Computed values

PtFeMg2O6 (R3) by r2SCAN+U => phonon free energy at 50 K 69 meV per atom, phonon free energy at 100 K 68 meV per atom, phonon free energy at 200 K 61 meV per atom, phonon free energy at 298 K 47 meV per atom, phonon free energy at 600 K -30 meV per atom, phonon free energy at 1000 K -189 meV per atom
SrZnZr2N4 (Cmcm) by r2SCAN => phonon free energy at 50 K 60 meV per atom, phonon free energy at 100 K 58 meV per atom, phonon free energy at 200 K 48 meV per atom, phonon free energy at 298 K 29 meV per atom, phonon free energy at 600 K -64 meV per atom, phonon free energy at 1000 K -245 meV per atom
Ag2SrSiSe4 (I222) by r2SCAN+rVV10 => phonon free energy at 50 K 25 meV per atom, phonon free energy at 100 K 18 meV per atom, phonon free energy at 200 K -9 meV per atom, phonon free energy at 298 K -47 meV per atom, phonon free energy at 600 K -206 meV per atom, phonon free energy at 1000 K -477 meV per atom
Sb8Te9 (R-3m) by r2SCAN+rVV10 => phonon free energy at 50 K 15 meV per atom, phonon free energy at 100 K 7 meV per atom, phonon free energy at 200 K -26 meV per atom, phonon free energy at 298 K -70 meV per atom, phonon free energy at 600 K -250 meV per atom, phonon free energy at 1000 K -550 meV per atom
MnHo6Te2 (P-62m) by r2SCAN+rVV10 => phonon free energy at 50 K 18 meV per atom, phonon free energy at 100 K 10 meV per atom, phonon free energy at 200 K -19 meV per atom, phonon free energy at 298 K -60 meV per atom, phonon free energy at 600 K -230 meV per atom, phonon free energy at 1000 K -516 meV per atom
K2UF6 (P-62m) by r2SCAN+U => phonon free energy at 50 K 41 meV per atom, phonon free energy at 100 K 38 meV per atom, phonon free energy at 200 K 24 meV per atom, phonon free energy at 298 K -1 meV per atom, phonon free energy at 600 K -117 meV per atom, phonon free energy at 1000 K -330 meV per atom
AgScP2S6 (P-31c) by r2SCAN+rVV10 => phonon free energy at 50 K 47 meV per atom, phonon free energy at 100 K 43 meV per atom, phonon free energy at 200 K 27 meV per atom, phonon free energy at 298 K 2 meV per atom, phonon free energy at 600 K -116 meV per atom, phonon free energy at 1000 K -329 meV per atom
RhInF6 (R-3) by r2SCAN => phonon free energy at 50 K 55 meV per atom, phonon free energy at 100 K 53 meV per atom, phonon free energy at 200 K 41 meV per atom, phonon free energy at 298 K 21 meV per atom, phonon free energy at 600 K -78 meV per atom, phonon free energy at 1000 K -267 meV per atom
Bi6MnSe10 (R-3m) by r2SCAN+rVV10 => phonon free energy at 50 K 18 meV per atom, phonon free energy at 100 K 11 meV per atom, phonon free energy at 200 K -18 meV per atom, phonon free energy at 298 K -59 meV per atom, phonon free energy at 600 K -230 meV per atom, phonon free energy at 1000 K -515 meV per atom
K2SnN6H12 (R-3) by r2SCAN => phonon free energy at 50 K 200 meV per atom, phonon free energy at 100 K 198 meV per atom, phonon free energy at 200 K 190 meV per atom, phonon free energy at 298 K 177 meV per atom, phonon free energy at 600 K 112 meV per atom, phonon free energy at 1000 K -16 meV per atom
In2ZnTeSe3 (P1) by r2SCAN+rVV10 => phonon free energy at 50 K 23 meV per atom, phonon free energy at 100 K 17 meV per atom, phonon free energy at 200 K -8 meV per atom, phonon free energy at 298 K -45 meV per atom, phonon free energy at 600 K -201 meV per atom, phonon free energy at 1000 K -469 meV per atom
V2FeAg2KO8 (P-3) by r2SCAN+U => phonon free energy at 50 K 60 meV per atom, phonon free energy at 100 K 57 meV per atom, phonon free energy at 200 K 43 meV per atom, phonon free energy at 298 K 21 meV per atom, phonon free energy at 600 K -85 meV per atom, phonon free energy at 1000 K -280 meV per atom
Ca2MoN3 (P-1) by r2SCAN => phonon free energy at 50 K 63 meV per atom, phonon free energy at 100 K 61 meV per atom, phonon free energy at 200 K 51 meV per atom, phonon free energy at 298 K 33 meV per atom, phonon free energy at 600 K -60 meV per atom, phonon free energy at 1000 K -238 meV per atom
CaZn13 (Fm-3c) by r2SCAN => phonon free energy at 50 K 26 meV per atom, phonon free energy at 100 K 21 meV per atom, phonon free energy at 200 K 0.0 meV per atom, phonon free energy at 298 K -33 meV per atom, phonon free energy at 600 K -178 meV per atom, phonon free energy at 1000 K -429 meV per atom
TiAl2Br8 (C2/c) by r2SCAN+U+rVV10 => phonon free energy at 50 K 27 meV per atom, phonon free energy at 100 K 20 meV per atom, phonon free energy at 200 K -6 meV per atom, phonon free energy at 298 K -44 meV per atom, phonon free energy at 600 K -201 meV per atom, phonon free energy at 1000 K -469 meV per atom
Ge2S5 (P-1) by r2SCAN+rVV10 => phonon free energy at 50 K 44 meV per atom, phonon free energy at 100 K 40 meV per atom, phonon free energy at 200 K 24 meV per atom, phonon free energy at 298 K -1 meV per atom, phonon free energy at 600 K -119 meV per atom, phonon free energy at 1000 K -334 meV per atom
terbium calcium oxyborate (Cm) by r2SCAN => phonon free energy at 50 K 86 meV per atom, phonon free energy at 100 K 85 meV per atom, phonon free energy at 200 K 76 meV per atom, phonon free energy at 298 K 61 meV per atom, phonon free energy at 600 K -19 meV per atom, phonon free energy at 1000 K -177 meV per atom
ZnK3H5 (I4/mcm) by r2SCAN => phonon free energy at 50 K 94 meV per atom, phonon free energy at 100 K 91 meV per atom, phonon free energy at 200 K 77 meV per atom, phonon free energy at 298 K 57 meV per atom, phonon free energy at 600 K -37 meV per atom, phonon free energy at 1000 K -211 meV per atom
Heusler GaVNi2 by r2SCAN => phonon free energy at 50 K 31 meV per atom, phonon free energy at 100 K 27 meV per atom, phonon free energy at 200 K 7 meV per atom, phonon free energy at 298 K -23 meV per atom, phonon free energy at 600 K -158 meV per atom, phonon free energy at 1000 K -396 meV per atom
monoclinic yttrium oxyhydroxide by r2SCAN => phonon free energy at 50 K 120 meV per atom, phonon free energy at 100 K 119 meV per atom, phonon free energy at 200 K 111 meV per atom, phonon free energy at 298 K 97 meV per atom, phonon free energy at 600 K 21 meV per atom, phonon free energy at 1000 K -131 meV per atom
Ir2SrB2 (Fddd) by r2SCAN => phonon free energy at 50 K 55 meV per atom, phonon free energy at 100 K 52 meV per atom, phonon free energy at 200 K 39 meV per atom, phonon free energy at 298 K 17 meV per atom, phonon free energy at 600 K -89 meV per atom, phonon free energy at 1000 K -286 meV per atom
C14H26CoO6 (P-1) by r2SCAN+rVV10 => phonon free energy at 50 K 226 meV per atom, phonon free energy at 100 K 225 meV per atom, phonon free energy at 200 K 220 meV per atom, phonon free energy at 298 K 211 meV per atom, phonon free energy at 600 K 165 meV per atom, phonon free energy at 1000 K 70 meV per atom
Ba2MgH6 (P-3m1) by r2SCAN => phonon free energy at 50 K 111 meV per atom, phonon free energy at 100 K 109 meV per atom, phonon free energy at 200 K 100 meV per atom, phonon free energy at 298 K 87 meV per atom, phonon free energy at 600 K 19 meV per atom, phonon free energy at 1000 K -119 meV per atom
V2La3N6 (I4/mmm) by r2SCAN => phonon free energy at 50 K 61 meV per atom, phonon free energy at 100 K 59 meV per atom, phonon free energy at 200 K 49 meV per atom, phonon free energy at 298 K 31 meV per atom, phonon free energy at 600 K -61 meV per atom, phonon free energy at 1000 K -239 meV per atom